| formula | system | method | remark | result |
|---|---|---|---|---|
| aqueous cleavage of the Si-H bond of Si(SiH3)(NH2)(OH)-H (a cluster model of silicon with nitrogen) by OH⁻ | associative pathway, 3 additional explicit waters, etchant concentration 1 mol/L | DLPNO-CCSD(T)/CBS//B3LYP-D4 plus ωB97M-V/SMD solvation | this method missed its lab check; the change with temperature is unreliable | log10 of the reaction rate per bond in 1/s from the Eyring equation at 80 °C with 1 M etchant 4.4 |
| F⁻-induced Sn–N scission under aqueous conditions in the Sn(OH)₃-NHSn(OH)₃ cluster model of an oxidized tin nitride surface | 3 additional explicit water molecules, 1 M etchant, pathway in which the metal first binds the incoming group | LC-ωPBE-D3(BJ)/SMD//B3LYP-D4 | this method missed its lab check; the change with temperature is unreliable; the metal has fewer neighbors than in many solids, so may react far more easily than its film; the metal may hold too few waters; ωB97M-V's barriers on metals are below measured ones; forms with a further bridge, which can be much lower, were left out | log10 of the reaction rate per bond in 1/s from the Eyring equation at 80 °C with 1 M etchant 1.8 |
| aqueous cleavage of the Ga-N bond of [Ga(OH)3-NH2]⁻ (a cluster model of GaN in an alkali) by F⁻ | 3 additional explicit water molecules, 1 M etchant, pathway in which the metal first binds the incoming group | DLPNO-CCSD(T)/CBS//B3LYP-D4 plus ωB97M-V/SMD solvation | this method missed its lab check; the change with temperature is unreliable; continuum solvation is poor at so high a charge; the metal has fewer neighbors than in many solids, so may react far more easily than its film; the metal may hold too few waters; ωB97M-V's barriers on metals are below measured ones | log10 of the reaction rate per bond in 1/s from the Eyring equation at 80 °C with 1 M etchant 2.3 |
| Ge-Ge cleavage by HF₂⁻(aq) in SiGe modeled as the GeH(SiH₃)₂-GeH₃ cluster | 3 extra explicit H2O, [etchant] = 1 M, direct route, no adduct | LC-ωPBE-D3(BJ)/SMD//B3LYP-D4 | this method missed its lab check; the change with temperature is unreliable; ωB97M-V's barriers for Ge and SiGe are far above those from measured etch rates | log10 of the reaction rate per bond in 1/s from the Eyring equation at 80 °C with 1 M etchant -15.4 |
| oxidation of the SiGe model compound Si(GeH₃)₂(OH)–H at the Si–H bond with HO₂⁻ in aqueous solution | 3 additional explicit water molecules, 1 M etchant, stepwise oxidation | ωB97M-V/C-PCM//B3LYP-D4 | this method missed its lab check; the change with temperature is unreliable; probably too high, as this functional overestimates saddles with a long O-O bond | log10 of the reaction rate per bond in 1/s from the Eyring equation at 80 °C with 1 M etchant 2.3 |
| the aqueous cleavage of the Si-O bond of Si(OH)3-OSi(OH)3 (a cluster model of SiO2) by F⁻ | 1 further explicit water, etchant at 1 mol/L, associative path | r2SCAN-D4/SMD//B3LYP-D4 | this method missed its lab check; the change with temperature is unreliable; with so few waters the separated reactants lie too high, so the etchant seems too reactive | log10 of the reaction rate per bond in 1/s from the Eyring equation at 80 °C with 1 M etchant 5.4 |
| reaction MoO₂(OH)-OMoO₂OH + CH3COOH (aq, Mo-O cleavage, MoO₃ cluster model) | 3 additional explicit water molecules, 1 M etchant, pathway in which the metal first binds the incoming group | PBE0-D3(BJ)/SMD//B3LYP-D4 | this method missed its lab check; the change with temperature is unreliable; rough, as its top isn't a saddle; B3LYP-D4 and ωB97M-V disagree, so the saddle may be misplaced; the metal has fewer neighbors than in many solids, so may react far more easily than its film; the metal may hold too few waters; ωB97M-V's barriers on metals are below measured ones; forms with a further bridge, which can be much lower, were left out | log10 of the reaction rate per bond in 1/s from the Eyring equation at 80 °C with 1 M etchant 6.1 |
| the aqueous oxidation of the Ge-H bond of GeH(SiH3)F-H (a cluster model of SiGe) by peracetic acid | 3 further explicit waters, etchant at 1 mol/L, multistep oxidation | r2SCAN-D4/SMD//B3LYP-D4 | this method missed its lab check; the change with temperature is unreliable; B3LYP-D4 and ωB97M-V disagree, so the saddle may be misplaced; ωB97M-V's barriers for Ge and SiGe are far above those from measured etch rates | log10 of the reaction rate per bond in 1/s from the Eyring equation at 80 °C with 1 M etchant 2.4 |
| Ge–O bond cleavage in GeCl(OH)₂-OGeH₃ (a cluster model of GeO₂) by OH⁻ in aqueous solution | associative pathway, 3 additional explicit waters, etchant concentration 1 mol/L | LC-ωPBE-D3(BJ)/SMD//B3LYP-D4 | this method missed its lab check; the change with temperature is unreliable | log10 of the reaction rate per bond in 1/s from the Eyring equation at 80 °C with 1 M etchant 4.2 |
| the aqueous oxidation of the Si-Si bond of Si(SiH3)2(OH)-SiH3 (a cluster model of silicon) by HO2⁻ | 2 further explicit waters, etchant at 1 mol/L, multistep oxidation | r2SCAN-D4/SMD//B3LYP-D4 | this method missed its lab check; the change with temperature is unreliable | log10 of the reaction rate per bond in 1/s from the Eyring equation at 80 °C with 1 M etchant 8.5 |
| hydrolytic cleavage of the Si-C bond in aqueous Si(OSiH₃)(OH)₂-CH₃ (a cluster representing a low-k OSG dielectric) | associative pathway in pure water, 3 extra explicit H2O | r2SCAN-D4/SMD//B3LYP-D4 | this method missed its lab check; the change with temperature is unreliable; a lower path may exist | log10(k_Eyring/s⁻¹) per bond at 80 °C in pure water -15.3; log10(k_Eyring/s⁻¹) per bond at 160 °C in pure water -11.8 |
| Ge–N hydrolysis step in wet etching of surface-oxidized germanium nitride by aqueous acid (H₃O⁺ on the Ge(OH)₃-NH₂ cluster) | associative pathway, 3 additional explicit waters, etchant concentration 1 mol/L | LC-ωPBE-D3(BJ)/SMD//B3LYP-D4 | this method missed its lab check; the change with temperature is unreliable | log10 of the reaction rate per bond in 1/s from the Eyring equation at 80 °C with 1 M etchant 5.8; log10 of the reaction rate per bond in 1/s from the Eyring equation at 160 °C with 1 M etchant 6.4 |
| attack by HF₂⁻(aq) on the SiON model cluster Si(OSiH₃)₂(NH₂)-OSiH₃ with rupture of the Si–O bond | associative pathway, 3 additional explicit waters, etchant concentration 1 mol/L | LC-ωPBE-D3(BJ)/SMD//B3LYP-D4 | this method missed its lab check; the change with temperature is unreliable; probably overstates the barrier, as another protonated group would leave first | log10 of the reaction rate per bond in 1/s from the Eyring equation at 80 °C with 1 M etchant 1.5 |
| water-induced Al–O bond scission in aqueous Al(OH)F(H₂O)-OAl(OH)₂(H₂O) (a molecular model of Al₂O₃) | neat H₂O, hydrolytic route, 3 added explicit H₂O | LC-ωPBE-D3(BJ)/SMD//B3LYP-D4 | this method missed its lab check; the change with temperature is unreliable; the metal has fewer neighbors than in many solids, so may react far more easily than its film; the metal may hold too few waters; ωB97M-V's barriers on metals are below measured ones; forms with a further bridge, which can be much lower, were left out | log10(k_Eyring/s⁻¹) per bond at 80 °C in pure water 7.5; log10(k_Eyring/s⁻¹) per bond at 160 °C in pure water 7.2 |
| the aqueous cleavage of the Ge-Ge bond of GeH2(OH)-GeH3 (a cluster model of germanium) by F⁻ | 3 further explicit waters, etchant at 1 mol/L, associative path | PBE0-D3(BJ)/SMD//B3LYP-D4 | this method missed its lab check; the change with temperature is unreliable; ωB97M-V's barriers for Ge and SiGe are far above those from measured etch rates | log10 of the reaction rate per bond in 1/s from the Eyring equation at 80 °C with 1 M etchant -7.6 |
| Ge–Sn bond cleavage in GeF₃-SnH₃ (a cluster model of GeSn) by OH⁻ in aqueous solution | associative pathway, 3 additional explicit waters, etchant concentration 1 mol/L | r2SCAN-D4/SMD//B3LYP-D4 | this method missed its lab check; the change with temperature is unreliable | log10 of the reaction rate per bond in 1/s from the Eyring equation at 80 °C with 1 M etchant -0.4 |